DFT results

compound	space group	case	method	remark	defect formation energy [eV]
Cu₈Mg₃Y	No. 8	neutral Cu vacancy defect (site 2 of 4), 36-atom cell, from the pure elements	LDA	doubtful: it includes the strain energy of another functional's geometry	1.57
Mg₂Pt₃Si	No. 166	neutral Mg vacancy defect, 24-atom cell, from the pure elements	PET-OMat-S (machine-learned potential)	-	1.62
ordered Cd₀.₂Zn₀.₈Te	No. 8	neutral Te vacancy defect (site 2 of 5), 30-atom cell, from the pure elements	HSE06	doubtful: it includes the strain energy of another functional's geometry	2.60
Ag₆As₂Sr	No. 123	neutral antisite Sr on the Ag sublattice (site 3 of 3), 36-atom cell, from the pure elements	r²SCAN	-	-0.48
Cd₆STe₅	No. 21	neutral antisite S on the Te sublattice (site 1 of 3), 24-atom cell, from the pure elements	MACE-MPA-0 (machine-learned potential)	-	-0.05
MgY2AlN	P4/mmm	neutral Y-on-Al antisite, 30-atom cell, from the pure elements	r²SCAN	-	4.24
Pt₄S₃Se₇Ti	No. 156	neutral Se vacancy defect (site 1 of 7), 45-atom cell, from the pure elements	N12	doubtful: it includes the strain energy of another functional's geometry	1.45
In8P5Sb3	Cm	neutral Sb-on-P antisite (site 1 of 5), 32-atom cell, from the pure elements	MS1	doubtful: it includes the strain energy of another functional's geometry	0.44
C₂MoTa	No. 174	neutral Mo vacancy defect (3-fold site), 36-atom cell, from the pure elements	r²SCAN	-	3.97
GeHgTe	No. 156	neutral Hg vacancy defect, 27-atom cell, from the pure elements	HSE06	doubtful: it includes the strain energy of another functional's geometry	0.06
NbTe₄W	No. 164	neutral Nb vacancy defect, 48-atom cell, from the pure elements	LDA	doubtful: it includes the strain energy of another functional's geometry	2.68
Ag₂Co₅Ni	No. 8	neutral Ag vacancy defect (next to 2 Ag and 11 Co), 24-atom cell, from the pure elements	HSE06	doubtful: it includes the strain energy of another functional's geometry	-0.06
Al₂CuLiSe₄	No. 82	neutral Li vacancy defect, 64-atom cell, from the pure elements	r²SCAN+D3(BJ)	doubtful: it includes the strain energy of another functional's geometry	2.98
MoSi₃Ti₄	No. 65	neutral Si vacancy defect (next to 1 Mo, 3 Si and 8 Ti), 32-atom cell, from the pure elements	r²SCAN+D3(BJ)	-	2.32
Nb₂S₈SnTi	-	neutral Nb vacancy defect (site 1 of 2) in a sheet, 36-atom cell, from the pure elements	TM	doubtful: it includes the strain energy of another functional's geometry	4.00
CdGa₄O₇	No. 15	neutral interstitial O, 24-atom cell, from the pure elements	SCAN+rVV10	doubtful: it includes the strain energy of another functional's geometry	1.53
Ba₄BiSe₂	No. 141	neutral interstitial Bi, 28-atom cell, from the pure elements	r²SCAN	-	-1.70
BeCl₃Rb	No. 36	neutral interstitial H, 30-atom cell, from the pure elements	PBEsol	-	2.31
NiPdSb₂Sr	No. 129	neutral antisite Ni on the Pd sublattice, 30-atom cell, from the pure elements	PET-OMat-S (machine-learned potential)	-	0.50
CaF₆Si	No. 148	neutral interstitial O, 32-atom cell, from the pure elements	HSE06	doubtful: it includes the strain energy of another functional's geometry	2.72
Al₄Ni₃Pt	No. 139	neutral Al vacancy defect, 32-atom cell, from the pure elements	r²SCAN+rVV10	-	2.47
Al₂N₂TaTi₃	No. 156	neutral antisite Ta on the Ti sublattice (site 2 of 3), 32-atom cell, from the pure elements	HSE06	doubtful: it includes the strain energy of another functional's geometry	0.79
Al₁₂MoTiW₂	No. 25	neutral interstitial O, 32-atom cell, from the pure elements	PBEsol	-	-1.52
Ga5AlAs2Sb4	Cm	neutral Ga-on-As antisite (next to 4 Ga), 36-atom cell, from the pure elements	PBEsol	-	1.29